Q: What does DD-PBE0 on HSE06 geometries give for S on C's site next to Si on C's site in C (Fd-3m) (charge -1, spin 1/2, about Cs symmetry)?
A: The net unpaired spin on all carbon atoms combined is 0.75 electrons, the net unpaired spin on all sulfur atoms combined is 0.24 electrons and the net unpaired spin on all silicon atoms combined is 0.01 electrons.